Task: estimate the transition-state theory on optB88-vdW//r²SCAN+rVV10 (no better than guessing on published processes) result for the initial uptake of tricarbonyl(trimethylenemethane)ruthenium with no inhibitor on bare Ru(0001) versus amorphous Si3N4 with 4.3 F and 4.3 NH per nm² (precursor at 10 Pa) (remark: r2SCAN+rVV10 missed its lab check on sticking probabilities; first steps on ideal surfaces, not a film's selectivity; one patch of a glass that a learned potential made; the slab has a lower form; this approach missed its lab check on selectivity; uptake on Ru(0001) may be too high; uptake on fluorinated Si3N4 may be too low).
Answer: log10 of the uptake rate on Ru(0001) over that on fluorinated Si3N4 (150 °C) 12.7